{"compound": "K3LuB24", "space_group": "Amm2", "method": "DFT-r2SCAN", "average QTAIM atomic volume of K [Å^3]": 16.1, "average QTAIM atomic volume of Lu [Å^3]": 14.9, "average QTAIM atomic volume of B [Å^3]": 9.6}
{"compound": "ScNbO4", "space_group": "Pnc2", "method": "DFT-r2SCAN", "average QTAIM atomic volume of Sc [Å^3]": 8.5, "average QTAIM atomic volume of Nb [Å^3]": 9.1, "average QTAIM atomic volume of O [Å^3]": 13.1}
{"compound": "HfCu5Zn7", "space_group": "Imm2", "method": "DFT-r2SCAN", "average QTAIM atomic volume of Hf [Å^3]": 15.3, "average QTAIM atomic volume of Cu [Å^3]": 12.8, "average QTAIM atomic volume of Zn [Å^3]": 13.7}
{"compound": "NaSn(AsO4)(CO3)", "space_group": "P21", "method": "DFT-r2SCAN", "average QTAIM atomic volume of Na [Å^3]": 10.1, "average QTAIM atomic volume of Sn [Å^3]": 10.2, "average QTAIM atomic volume of C [Å^3]": 3.5, "average QTAIM atomic volume of As [Å^3]": 7.6, "average QTAIM atomic volume of O [Å^3]": 17.0}